Computed values

A full inhibitor layer of butanoic acid (bound by nPrCOOH → C4H7O* + O* + ½ H2) on clean Mo(110) (1.54 nm² periodic slab, molecular surface concentration 3.9 nm⁻²) was studied in r2SCAN+rVV10 (remark: the first product reacted further), where its work function equals 3.97 eV.
The reaction Hf* + 4 F* + 2 SiBr4(g) → Hf vacancy + HfF2Br2(g) + 2 SiFBr3(g) at a top Hf atom (originally bonded to 6 F) on non-crystalline HfF4 (surface unit cell of 1.39 nm²) was studied in r2SCAN+rVV10 (remark: this method missed its lab check on which materials etch; one site of one small amorphous model), where its overall reaction energy per atom removed equals 2.26 eV.
the gas-phase reaction HN(CH3)2 + Si(O)(OSiH3)3 → CH3NHCH2 + Si(OH)(OSiH3)3 (second reactant: a molecular model of a non-bridging oxygen, which is an Si-O radical; surface modeled: silica) was studied in collision theory for hard spheres 5 Å across (remark: not checked against measurements; no saddle was found, and the real rate may be far lower), where its log10 of an upper bound on the rate constant in cm³ molecule⁻¹ s⁻¹ (100 °C, high-pressure limit) equals -9.4, its log10 of an upper bound on the rate constant in cm³ molecule⁻¹ s⁻¹ (200 °C, high-pressure limit) equals -9.4, its log10 of an upper bound on the rate constant in cm³ molecule⁻¹ s⁻¹ (300 °C, high-pressure limit) equals -9.3 and its log10 of an upper bound on the rate constant in cm³ molecule⁻¹ s⁻¹ (400 °C, high-pressure limit) equals -9.3.
the oxidation of the Si-Si bond in the silicon cluster model SiH2(OH)-SiH3 by H2O2 in aqueous solution (stepwise oxidative pathway, 1 M etchant, 3 added explicit waters) was studied in LC-ωPBE-D3(BJ)/SMD//B3LYP-D4 (remark: this method missed its lab check), where its Gibbs energy barrier at 25 °C (largest rise from the reactants or any minimum reached first) equals 109.3 kJ/mol and its log10 of the Eyring rate per bond in s⁻¹ (25 °C, 1 mol/L of etchant) equals -6.4.